{"compound": "reaction MoCp(CO)2(NO)* → Mo(cyclo[CCHCHCHCH])(CO)2(NO)* + H* on Mo(110) precovered with 9.1 CO per nm²", "system": "periodic surface cell of 1.75 square nanometres", "method": "optB88-vdW//rev-vdW-DF2", "remark": "the same calculation in rev-vdW-DF2 missed its lab check on clean surfaces' barriers; the barrier may be too high, as the path starts above the reactants' lowest state; the layer rearranges into a higher form than its reference, and a lower one may exist; any barrier to entering the layer is left out", "ETS relative to the gas-phase reactant [eV]": -2.02}
{"compound": "the reaction Rh(CH2CHCH2)(CO)2* → Rh(CH2CCH2)(CO)2* + H* on Si-terminated MnP-type RhSi(011) (axes b < a < c) precovered with 20.2 Rh per nm²", "system": "1.58 nm² cell", "method": "optB88-vdW//rev-vdW-DF2", "remark": "the same calculation in rev-vdW-DF2 missed its lab check on clean surfaces' barriers; the surface itself rearranges", "ETS relative to the gas-phase reactant [eV]": -3.56, "change in apparent activation energy relative to the clean surface, both measured from the gas phase [eV]": -2.64}
{"compound": "bond cleavage in N2H4* to yield NH2NH* and H* on Ir(211) with an acetylacetonate adlayer of 1.6 ligands nm⁻²", "system": "1.82 nm² cell, acac: acetylacetonate", "method": "rev-vdW-DF2", "remark": "this method missed its lab check on clean surfaces' barriers; the layer has a lower arrangement that the search missed; the layer rearranges into a lower form than its reference; the search may have missed a lower arrangement of the layer; any barrier to entering the layer is left out", "ETS relative to the gas-phase reactant [eV]": -1.36}
{"compound": "surface Al(CH3)2Cl splitting into Al(CH3)Cl and CH3, all adsorbed, on Al/Ni-terminated NiAl(110) precovered with 7.5 Cl per nm²", "system": "periodic surface cell of 0.94 square nanometres", "method": "rev-vdW-DF2", "remark": "this method missed its lab check on clean surfaces' barriers; only an estimate, as no saddle converged", "ETS relative to the gas-phase reactant [eV]": 0.46, "change in apparent activation energy relative to the clean surface, both measured from the gas phase [eV]": 1.35}
{"compound": "loss of one H atom from adsorbed CH3OH to the Rh(211) surface, leaving CH3O* and H*, at a chlorine precoverage of 5.6 atoms per nm²", "system": "periodic surface cell of 1.07 square nanometres", "method": "optB88-vdW//rev-vdW-DF2", "remark": "the same calculation in rev-vdW-DF2 missed its lab check on clean surfaces' barriers; any barrier to entering the layer is left out", "ETS relative to the gas-phase reactant [eV]": 0.15}
{"compound": "dissociation of adsorbed SiH2Br2 into adsorbed SiHBr2 and adsorbed H on the Si-terminated (021) surface of ZrSi2 (c < a < b setting)", "method": "RPBE//rev-vdW-DF2", "ETS relative to the gas-phase reactant [eV]": 0.45}
{"compound": "the reaction SiH3N(CH3)2* → SiH2N(CH3)2* + H* on Si-terminated TaSi2(10-12) precovered with 7.9 CH3O per nm²", "system": "1.53 nm² cell", "method": "r2SCAN+rVV10//rev-vdW-DF2", "remark": "the same calculation in rev-vdW-DF2 missed its lab check on clean surfaces' barriers; the layer has a lower arrangement that the search missed; the surface itself rearranges; counts from the reactant's rearranged layer; the top may be too high, as its layer is in a higher form than the reactant's; the search may have missed a lower arrangement of the layer; may include a further rebuilding of the surface", "ETS relative to the gas-phase reactant [eV]": 0.38}
{"compound": "the reaction Si3H8* → SiH3SiHSiH3* + H* on Co/Si-terminated CoSi(100) precovered with 3.4 CO per nm²", "system": "1.17 nm² cell", "method": "r2SCAN+rVV10//rev-vdW-DF2", "remark": "the same calculation in rev-vdW-DF2 missed its lab check on clean surfaces' barriers; the barrier may be too low, as DFT didn't follow the whole path; the slab's lower magnetic state isn't used", "ETS relative to the gas-phase reactant [eV]": -2.64}
{"compound": "the reaction SiHCl3* → SiCl3* + H* on Si-terminated NiSi2(111) precovered with 7.8 CO per nm²", "system": "1.15 nm² cell", "method": "r2SCAN+rVV10//rev-vdW-DF2", "remark": "the same calculation in rev-vdW-DF2 missed its lab check on clean surfaces' barriers; the layer has a lower arrangement that the search missed; counts from the reactant's rearranged layer; the top may be too high, as its layer is in a higher form than the reactant's; the layer is metastable; only an estimate, as no saddle converged", "ETS relative to the gas-phase reactant [eV]": 1.24}
{"compound": "the reaction WCl5* → WCl4* + Cl* on Si-terminated tetragonal WSi2(112) precovered with 4.8 CH3 per nm²", "system": "1.24 nm² cell", "method": "RPBE//rev-vdW-DF2", "remark": "the surface itself rearranges; the layer rearranges into a higher form than its reference, and a lower one may exist; getting through the layer probably has a higher barrier", "ETS relative to the gas-phase reactant [eV]": 2.50}
{"compound": "decomposition of HBr* to Br* and H* on the (110) surface of Al3Ta, Al-terminated and precovered with 7.2 Br per nm²", "system": "periodic surface cell of 1.4 square nanometres", "method": "RPBE//rev-vdW-DF2", "remark": "the layer has a lower arrangement that the search missed; the surface itself rearranges; may include a further rebuilding of the surface; any barrier to entering the layer is left out; the saddle is mainly another motion than the bond's breaking", "ETS relative to the gas-phase reactant [eV]": 0.95}
{"compound": "reaction Ni(EtCp)2* → Ni(cyclo[C(CHCH3)CHCHCHCH])(EtCp)* + H* on Ni/Si-terminated NiSi(111) precovered with 7.8 Ni per nm²", "system": "periodic surface cell of 1.54 square nanometres", "method": "rev-vdW-DF2", "remark": "this method missed its lab check on clean surfaces' barriers", "ETS relative to the gas-phase reactant [eV]": -1.80}
{"compound": "decomposition of HCl* to Cl* and H* on the (10-12) surface of NbSi2, Si-terminated and precovered with 9.1 Cl per nm²", "system": "periodic surface cell of 1.53 square nanometres", "method": "r2SCAN+rVV10//rev-vdW-DF2", "remark": "the same calculation in rev-vdW-DF2 missed its lab check on clean surfaces' barriers; the layer has a lower arrangement that the search missed; the surface itself rearranges; counts from the reactant's rearranged layer; the search may have missed a lower arrangement of the layer; may include a further rebuilding of the surface", "ETS relative to the gas-phase reactant [eV]": 0.74}
{"compound": "*SiH(CH3)3 → *Si(CH3)3 + *H over Ni(111)", "method": "RPBE//rev-vdW-DF2", "remark": "the path may rise further; it probably has a faster way to split; only an estimate, as no saddle converged", "ETS relative to the gas-phase reactant [eV]": 0.71}
{"compound": "reaction Ru(C2H5)Cp(CO)2* → Ru(C2H5)Cp(CO)* + CO* on Ru(0001) precovered with 10.1 O per nm²", "system": "periodic surface cell of 1.59 square nanometres", "method": "r2SCAN+rVV10//rev-vdW-DF2", "remark": "the same calculation in rev-vdW-DF2 missed its lab check on clean surfaces' barriers; any barrier to entering the layer is left out", "ETS relative to the gas-phase reactant [eV]": -1.76}
{"compound": "the reaction Ru(Me-amd)2(CO)2* → Ru(CH3NC(CH3)NCH2)(Me-amd)(CO)2* + H* on Al-terminated RuAl(100) precovered with 1.9 CH3CH(CH2)CH3 per nm²", "system": "1.61 nm² cell, Me-amd: N,N'-dimethylacetamidinate", "method": "optB88-vdW//rev-vdW-DF2", "remark": "the same calculation in rev-vdW-DF2 missed its lab check on clean surfaces' barriers; any barrier to entering the layer is left out", "ETS relative to the gas-phase reactant [eV]": -1.67}